DFT results

Within r2SCAN on HSE06 geometries, a pair made of oxygen-site nitrogen and the zinc vacancy (NO–VZn) in ZnO (charge 0, spin 1/2, about C1 symmetry, nucleus: Zn with 3 O at 1.96 to 1.99 Å and 1 N at 1.99 Å, 1.99 Å from the atom with the most spin) (remark: this charge is never the stable one; the isotropic part lacks core polarization) is found to have a ⁶⁷Zn isotropic hyperfine interaction A_iso of -17.9 MHz and a ⁶⁷Zn anisotropic hyperfine constant b (A∥ = a + 2b) of 2.62 MHz.